Calculated properties

[r²SCAN+rVV10] H-free amorphous silicon oxycarbide with 9 at.% C (Si42C10O64 model), one NH3 molecule, TS geometry, bottleneck site of one supercell, within a ring formed by 9 Si, 2 C and 7 O atoms, centred 1.57 Å from the closest atom of the undistorted network, shortest contact H···O = 1.70 Å (remark: the glass is a bond-switching model; for the intact gas, which may also react with the glass): harmonic wavenumber ν̃ of the highest-frequency guest mode in a rigid glass matrix = 3570 1/cm, ω_harm of the guest (2nd highest mode, fixed host) = 3470 1/cm, ω_harm of the guest (3rd highest mode, fixed host) = 3380 1/cm, harmonic vibrational frequency of the guest's 4th highest mode with the glass atoms frozen = 1630 1/cm, harmonic vibrational frequency of the guest's 5th highest mode with the glass atoms frozen = 1600 1/cm, harmonic vibrational frequency of the guest's 6th highest mode with the glass atoms frozen = 1380 1/cm
[r²SCAN+rVV10] defective SrTiO3 in the perovskite structure with 1 O vacancy and 2 Ti-site Sc per 8 f.u., lowest-energy config. found, stress = 0, SG P1, pseudocubic a ≤ b ≤ c (remark: this method missed its lab check; the cell is polar, so this may be a frozen ferroelectric's response; omits the quantum motion that keeps real SrTiO3 non-polar): soft-mode wavenumber along a = 77 1/cm, soft-mode frequency ω_s in the b direction = 34 1/cm, polar soft-mode frequency ω_SM along c = 74 1/cm, fractional soft-mode contribution to ε_ion along a = 0.41, relative weight of the soft mode in the phonon part of the permittivity (E ∥ b) = 0.20, fraction of the c-axis ionic permittivity due to the soft mode = 0.29
[BEEF-vdW on rescaled rev-vdW-DF2 geometries] substitutional P at a site 2.2 Å below the Rh(111) surface (remark: the same calculation in rev-vdW-DF2 missed its lab check on pure metals): energy change on replacing one rhodium atom with phosphorus drawn from gaseous PH3 less 3/2 H2, the removed atom going to solid rhodium = -0.55 eV, segregation energy ΔE_seg referenced to a like site 4.3 Å beneath the surface (negative values favour this site) = -0.33 eV
[PBEsol on r²SCAN geometries] In atom dissolved interstitially in amorphous SiBCN with 8% H content, charge state q = +1, electron chemical potential at midgap, average over the cells' most stable sites (remark: not checked against measurements; the glass is a bond-switching model; the guest binds to a flaw of the glass in some cells; the glass settled further in some cells; this method may prefer other sites): E_sol (ref. bulk In) = 0.50 eV, solution energy (atomic In reference) = -2.23 eV